LAK gives La on Al's site in a stack of amorphous Al2O3 between W(110) electrodes with 6.2 more O per nm² (2.9 Å from the electrode's outer plane at interface 1, at a site bonded to 4 O, 8.8×10¹³ per cm²) (remark: one site in one model) a defect-to-electrode electron transfer (Bader charge analysis) of 0.22 and a QTAIM atomic charge of La of 2.14 e. LAK predicts that an O vacancy in a stack of amorphous HfO2 between TiN(001) electrodes (2.0 Å from the electrode's outer plane at interface 1, at a site bonded to 2 Hf + 1 Ti, 8.6×10¹³ per cm²) (remark: one site in one model) has a defect-to-electrode electron transfer (Bader charge analysis) of 0.59. PBEsol predicts that carbon interstitial in an amorphous HfO2 capacitor stack with Ru(0001) electrodes (1.0 Å from the electrode's outer plane at interface 1, 10.5×10¹³ per cm²) (remark: one site in one model) has a defect-to-electrode electron transfer (Bader charge analysis) of -0.65 and a QTAIM atomic charge of C of -0.76 e. HSE06 gives O interstitial in a TaN(001)-electroded amorphous SiO2 stack with 4.0 extra O atoms per nm² of area (2.0 Å from the electrode's outer plane at interface 1, 8.0×10¹³ per cm²) (remark: one site in one model) a defect-to-electrode electron transfer (Bader charge analysis) of -1.00 and a QTAIM atomic charge of O of -1.42 e. LAK gives an O vacancy in a stack of amorphous Al2O3 between Pt(111) electrodes (9.0 Å from the electrode's outer plane at interface 2, in the amorphous Al2O3, at a site bonded to 3 Al, 9.9×10¹³ per cm²) (remark: one site in one model; run without spin) a defect-to-electrode electron transfer (Bader charge analysis) of 1.40. LAK predicts that an O vacancy in a stack of amorphous Ta2O5 between TiN(001) electrodes with 5.2 more O per nm² (4.4 Å from the electrode's outer plane at interface 1, in the amorphous Ta2O5, at a site bonded to 2 Ta, 8.6×10¹³ per cm²) (remark: one site in one model; includes another atom's leaving its site) has a defect-to-electrode electron transfer (Bader charge analysis) of 0.84. PBEsol gives F_O in the Pt(111)/a-HfO2/Pt(111) stack (2.7 Å from the electrode's outer plane at interface 1, at a site bonded to 2 Hf + 1 Pt, 9.9×10¹³ per cm²) (remark: one site in one model) a defect-to-electrode electron transfer (Bader charge analysis) of 0.41 and a QTAIM atomic charge of F of -0.77 e. r2SCAN gives F-substituted O site in an a-ZrO2 layer stack contacted by TiN(001) electrodes (2.0 Å from the electrode's outer plane at interface 1, at a site bonded to 1 Ti + 3 Zr, 8.6×10¹³ per cm²) (remark: one site in one model; includes another atom's leaving its site) a defect-to-electrode electron transfer (Bader charge analysis) of 0.86, a minimum bond length at the F atom (F–Ti bond) of 2.12 Å and a QTAIM atomic charge of F of -0.82 e. PBEsol predicts that interstitial Cl in a stack of amorphous SiO2 sandwiched between Ru(0001) electrodes, with an excess of 1.1 O per nm² (1.9 Å from the electrode's outer plane at interface 1, 10.5×10¹³ per cm²) (remark: one site in one model) has a defect-to-electrode electron transfer (Bader charge analysis) of -0.41 and a QTAIM atomic charge of Cl of -0.40 e. LAK predicts that an O vacancy in a stack of orthorhombic Hf0.5Zr0.5O2 between TiN(111) electrodes (6.8 Å from the electrode's outer plane at interface 1, in the orthorhombic Hf0.5Zr0.5O2, at a site bonded to 1 Hf + 2 Zr, 6.3×10¹³ per cm²) (remark: one site in one model) has a defect-to-electrode electron transfer (Bader charge analysis) of 0.00. r2SCAN gives N on O's site in a stack of monoclinic HfO2(010) between Mo(110) electrodes with 5.6 more O per nm² (1.7 Å from the electrode's outer plane at interface 1, at a site bonded to 2 Hf + 1 Mo, 9.4×10¹³ per cm²) (remark: one site in one model) a defect-to-electrode electron transfer (Bader charge analysis) of -0.29, a minimum bond length at the N atom (N–Mo bond) of 1.9 Å and a QTAIM atomic charge of N of -1.52 e. PBEsol gives a V_O defect in the TiN(001)–a-Al2O3–TiN(001) sandwich (2.0 Å from the electrode's outer plane at interface 2, at a site bonded to 2 Al + 1 Ti, 8.6×10¹³ per cm²) (remark: one site in one model) a defect-to-electrode electron transfer (Bader charge analysis) of 0.41. PBEsol predicts that chlorine substituted for oxygen in a stack of orthorhombic Hf0.5Zr0.5O2 sandwiched between tungsten (001) electrodes (2.3 Å from the electrode's outer plane at interface 1, at a site bonded to 2 Hf + 1 W, 7.5×10¹³ per cm²) (remark: one site in one model) has a defect-to-electrode electron transfer (Bader charge analysis) of 0.25 and a QTAIM atomic charge of Cl of -0.74 e. PBEsol gives interstitial H in a stack of amorphous HfO2 and amorphous SiO2 between TiN(001) electrodes with 1.7 more O per nm² (1.0 Å from the electrode's outer plane at interface 1 (with the amorphous HfO2), 8.6×10¹³ per cm²) (remark: one site in one model) a defect-to-electrode electron transfer (Bader charge analysis) of 0.37 and a QTAIM atomic charge of H of 0.43 e. HSE06 gives V_O in an W(110)/m-HfO2(010)/W(110) stack (1.3 Å from the electrode's outer plane at interface 2, at a site bonded to 1 Hf + 3 W, 9.4×10¹³ per cm²) (remark: one site in one model) a defect-to-electrode electron transfer (Bader charge analysis) of 0.98. LAK gives V_O in TaN(001)/a-HfO2/TaN(001) with 4.8 additional O/nm² (2.0 Å from the electrode's outer plane at interface 2, at a site bonded to 2 Hf + 1 Ta, 8.0×10¹³ per cm²) (remark: one site in one model; the defect moves or rebonds away from this site) a defect-to-electrode electron transfer (Bader charge analysis) of 1.21.